We ran r2SCAN+SOC on Mo₂TiSi₃ (Amm2, No. 38) and found that its mean atomic volume is 14 Å³ per atom.